Computed values

* monoclinic Sr2SnO8H8 (space group P21/c): r²SCAN electrons per atom (filled shells, Sn 5s) 0.7, band centre from the valence band top (filled shells, Sn 5s) -6.41 eV, electrons per atom (filled shells, Sn 5p) 1.0, band centre from the valence band top (filled shells, Sn 5p) -3.80 eV, electrons per atom (filled shells, O 2p) 5.1, band centre from the valence band top (filled shells, O 2p) -1.98 eV
* monoclinic Na2BiAsO7C (space group P21/m): r²SCAN electrons per atom (filled shells, Bi 6s) 1.8, band centre from the valence band top (filled shells, Bi 6s) -8.17 eV, electrons per atom (filled shells, Bi 6p) 1.3, band centre from the valence band top (filled shells, Bi 6p) -3.74 eV, electrons per atom (filled shells, C 2p) 1.4, band centre from the valence band top (filled shells, C 2p) -5.79 eV
* hexagonal Mn2Ge (space group P63/mmc): r²SCAN electrons per atom (filled shells, Mn 3d) 5.7, band centre from the Fermi level (filled shells, Mn 3d) -2.98 eV, electrons per atom (filled shells, Ge 4s) 1.5, band centre from the Fermi level (filled shells, Ge 4s) -9.65 eV, electrons per atom (filled shells, Ge 4p) 3.5, band centre from the Fermi level (filled shells, Ge 4p) -3.98 eV
* hexagonal GaZrCo2 (space group P63/mmc): r²SCAN electrons per atom (filled shells, Co 3d) 7.8, band centre from the Fermi level (filled shells, Co 3d) -2.15 eV, electrons per atom (filled shells, Zr 4d) 3.1, band centre from the Fermi level (filled shells, Zr 4d) -2.25 eV, electrons per atom (filled shells, Ga 4s) 1.2, band centre from the Fermi level (filled shells, Ga 4s) -7.02 eV
* trigonal ordered CuGa0.5Al0.5O2 (space group P-3m1): r²SCAN electrons per atom (filled shells, Al 3p) 0.7, band centre from the valence band top (filled shells, Al 3p) -5.87 eV, electrons per atom (filled shells, O 2p) 5.1, band centre from the valence band top (filled shells, O 2p) -5.01 eV
* tetragonal Rh5TiMg4 (space group P4/mmm): r²SCAN electrons per atom (filled shells, Ti 3d) 2.7, band centre from the Fermi level (filled shells, Ti 3d) -2.81 eV, electrons per atom (filled shells, Rh 4d) 8.7, band centre from the Fermi level (filled shells, Rh 4d) -2.18 eV
* rhombohedral WMnCa2O6 (space group R3): r2SCAN+U electrons per atom (filled shells, Mn 3d) 5.2, band centre from the valence band top (filled shells, Mn 3d) -2.28 eV, electrons per atom (filled shells, W 5d) 3.0, band centre from the valence band top (filled shells, W 5d) -5.52 eV, electrons per atom (filled shells, O 2p) 5.1, band centre from the valence band top (filled shells, O 2p) -3.54 eV
* orthorhombic Ga5Ir6Sc (space group Cmmm): r²SCAN electrons per atom (filled shells, Sc 3d) 1.9, band centre from the Fermi level (filled shells, Sc 3d) -3.90 eV, electrons per atom (filled shells, Ir 5d) 8.1, band centre from the Fermi level (filled shells, Ir 5d) -3.76 eV, electrons per atom (filled shells, Ga 4s) 1.0, band centre from the Fermi level (filled shells, Ga 4s) -8.83 eV
* orthorhombic MnSiON (space group Pca21): r²SCAN electrons per atom (filled shells, Mn 3d) 5.2, band centre from the Fermi level (filled shells, Mn 3d) -3.58 eV, electrons per atom (filled shells, Si 3p) 1.5, band centre from the Fermi level (filled shells, Si 3p) -5.16 eV, electrons per atom (filled shells, O 2p) 5.1, band centre from the Fermi level (filled shells, O 2p) -6.33 eV
* orthorhombic Ga4YLa2 (space group Immm): r²SCAN electrons per atom (filled shells, La 5d) 2.1, band centre from the Fermi level (filled shells, La 5d) -1.47 eV, electrons per atom (filled shells, La 4f) 0.1, band centre from the Fermi level (filled shells, La 4f) -1.07 eV, electrons per atom (filled shells, Y 4d) 1.8, band centre from the Fermi level (filled shells, Y 4d) -1.69 eV
* trigonal GaAu2Mg7 (space group P3m1): r²SCAN electrons per atom (filled shells, Au 5d) 9.8, band centre from the Fermi level (filled shells, Au 5d) -5.16 eV, electrons per atom (filled shells, Ga 4s) 1.7, band centre from the Fermi level (filled shells, Ga 4s) -6.41 eV, electrons per atom (filled shells, Ga 4p) 3.9, band centre from the Fermi level (filled shells, Ga 4p) -2.29 eV
* tetragonal Ni3MgSr2As4 (space group P-4m2): r²SCAN electrons per atom (filled shells, Ni 3d) 8.9, band centre from the Fermi level (filled shells, Ni 3d) -1.79 eV, electrons per atom (filled shells, As 4s) 1.7, band centre from the Fermi level (filled shells, As 4s) -11.34 eV, electrons per atom (filled shells, As 4p) 4.2, band centre from the Fermi level (filled shells, As 4p) -3.51 eV
* tetragonal Al4GaCu3La2 (space group P-4m2): r²SCAN electrons per atom (filled shells, Ga 4s) 1.0, band centre from the Fermi level (filled shells, Ga 4s) -6.90 eV, electrons per atom (filled shells, Ga 4p) 2.4, band centre from the Fermi level (filled shells, Ga 4p) -3.18 eV, electrons per atom (filled shells, Al 3p) 2.3, band centre from the Fermi level (filled shells, Al 3p) -2.67 eV
* SrSnB2S6 (space group R-3): r²SCAN electrons per atom (filled shells, Sn 5s) 1.2, band centre from the valence band top (filled shells, Sn 5s) -7.77 eV, electrons per atom (filled shells, Sn 5p) 1.9, electrons per atom (filled shells, B 2p) 2.3, electrons per atom (filled shells, S 3p) 4.6, band centre from the valence band top (filled shells, S 3p) -2.25 eV
* SrRh2Sb2 (space group P4/nmm): r²SCAN electrons per atom (filled shells, Rh 4d) 8.6, band centre from the Fermi level (filled shells, Rh 4d) -2.59 eV, electrons per atom (filled shells, Sb 5s) 1.6, band centre from the Fermi level (filled shells, Sb 5s) -10.10 eV, electrons per atom (filled shells, Sb 5p) 3.5, band centre from the Fermi level (filled shells, Sb 5p) -3.70 eV
* orthorhombic RhScO3 (space group Cmcm): r²SCAN electrons per atom (filled shells, Sc 3d) 1.2, band centre from the valence band top (filled shells, Sc 3d) -4.29 eV, electrons per atom (filled shells, Rh 4d) 7.3, band centre from the valence band top (filled shells, Rh 4d) -2.56 eV, electrons per atom (filled shells, O 2p) 4.9, band centre from the valence band top (filled shells, O 2p) -4.27 eV